SevenNet-0 (machine-learned potential) predicts that Ce4Cu4O4STe3 (I4mm) has a cell volume per atom of 18.7 Å³ per atom.
PET-MAD-S 1.6 (machine-learned potential) gives Zn4SSePoTe (I-4) an E_f of -0.64 eV per atom.
LDA predicts that Br_B in AlB2-type B2V (1 in 16) (remark: doubtful: it includes the strain energy of another functional's geometry) has an energy of substitution of 9.89 eV.
r2SCAN gives V_Sb⁰ in La4N2Sb (P2_1/m) (28-atom cell) an average outward breathing displacement of the defect's nearest neighbours of -0.066 Å and a maximum displacement of a host atom from its unrelaxed position of 0.175 Å.
HSE06 gives the BaGeMg(110) surface (P2_13) (15.3 Å film) an electron affinity χ of 2.12 eV.
PBEsol+DMFT gives the (110) surface of Fe2CoPtB2 (Fmm2) (5.5 Å film) a maximum long-time d-shell magnetic moment in the paramagnetic phase of 2.539 μB and a maximum instantaneous local moment of a d shell of 2.765 μB.
HSE06 gives Hg substituting for Ga in Mg2Cu3Ga (P63/mmc) (1 in 6) a density of states within about 0.4 eV of the Fermi energy of 0.243 states/eV per atom.
MS-B86bl predicts that O3SnSr (R-3c) has an E_f of -2.13 eV per atom.